DFT results

Q: What does MACE-MPA-0 (machine-learned potential) give for BaPdSnSi2 (I4mm, no. 107) ([001], [110] shear strain component = +1.5%)?
A: The lowest optical phonon at the zone centre (negative if imaginary) is 80.62 cm⁻¹.